Computed values

Calculations on wolframite-type ScNbO4 with PBEsol yield a volume per atom of 11.5 A^3/atom.